Calculated properties

formula, case, functional, remark, result
the gas-phase reaction CHCCHCHCHO → CHCCHCHCO + H, -, a collision-limit estimate on ωB97M(2)//PBE0-D3(BJ) with Lindemann falloff, not checked against measurements, "log10 of an upper bound on the rate constant in s⁻¹ (300 °C, in 100 Pa of N2) -14.6"
CH₃-functionalized a-SiO₂ with 4.1 Si-CH₃ sites per nm², "F atom (in C4F5; bonded to C; F-C 1.36 Å; one of 4 alike) of reacted hexafluorobutadiene (split into C5H3F5 (with CH3 from the slab, with no bond to the surface) and F (on Si)), coverage 0.69 per nm²", HSE06 ΔSCF on r2SCAN+rVV10 geometries, "not checked against measurements; one small patch, and a learned potential made the glass; other products may be lower", "core-level F 1s binding-energy shift (relative to F bonded to C in gaseous C4F6, 1.31 Å from its heavy neighbour) -2.63 eV"
gas-phase reaction Se(nPr)Cl → SeCl + nPr, -, PBE0-D3(BJ), -, Se-C distance to the leaving ligand in the reactant 1.946 Å; total Wiberg-Mayer bond order to the leaving ligand 0.99; relaxed force constant of the bond that breaks 236 N/m; Bader charge on the leaving ligand in the reactant 0.00 e; electronic dissociation energy to unrelaxed fragments 305 kJ/mol
electron-induced heterolysis of gas-phase Pd(CO) into the Pd anion and the CO cation, -, CCSD(T)//ωB97X-D3(BJ), not checked against measurements, thermochemical threshold energy at 0 K 15.33 eV